Computed values

* hydroxylated monoclinic HfO2(001), with 7.6 bridging OH per nm², then modified (OH replaced by Br: 3.8 per nm²), recoil ejection of Br from the surface, PKA: Br with 2 Br–Hf bonds to the surface, depth from topmost atom: 0.87 Å, direction: outward normal, cell: 1.06 nm², temperature: 0 K: DFT-r2SCAN (remark: on a coarse k-mesh that may miss the band edges) theoretical E<sub>g</sub> (slab, before recoil) 4.10 eV
* a-SiO<sub>2</sub> surface at a coverage of 4.1 OH/nm², band of the O-H stretch of hydrogen-bonded OH bonded to Si (the lower in wavenumber of 2 such; one mode per cell) at the reacting site before the step (O)2Hf(NEtMe)2* + H2O → (O)2Hf(NEtMe)(OH)* + HNEtMe (earlier: Hf(NEtMe)4 binds at O-H and loses NEtMe as HNEtMe, then the grafted group loses NEtMe as HNEtMe to another O-H), 1.5 nm² surface cell: r²SCAN+rVV10 (remark: not checked against measurements; one small patch, and a learned potential made the glass) I<sub>IR</sub> per cell (E ⊥ surface) 0.5 km/mol